Simulation summary

Measurements on MgSiO3 (enstatite, Pbca) find a band gap of 8.8 eV (300 K, normal-incidence specular reflectance). GGA-PBE predicts that high-temperature clinoenstatite (magnesium metasilicate) (C2/c) has a theoretical energy gap of 4.5 eV.
HSE06@PBE gives Ga$_2$AlSb$_3$ (I$\bar{4}$m2) a theoretical energy gap of 1.0 eV.
r2SCANh predicts that InGa$_2$PAs$_2$ (P3m1) has a theoretical energy gap of 0.7 eV.
GGA-PBE predicts that hexagonal NiSe (P63/mmc) (+2% biaxial strain in the (0001) plane, other dimensions held) has a theoretical energy gap of 0.0 eV.
r²SCAN predicts that BaPbTi$_2$O$_6$ (Pmm2) (+1.5% biaxial strain in the (100) plane) (remark: doubtful: it relaxed to a cell whose proportions differ from the given one's by over 8%) has a theoretical energy gap of 2.4 eV.
GGA-PBEsol predicts that LaBiAl$_2$O$_6$ (I$\bar{4}$2m) (at 1.5 GPa) has a theoretical energy gap of 2.5 eV.
PBE+D3 predicts that In2GaAlO6 (R3) has a theoretical energy gap of 1.8 eV.
vdW-DF-C09 predicts that ZrSi$_3$O$_8$ (C2/m) has a theoretical energy gap of 2.9 eV.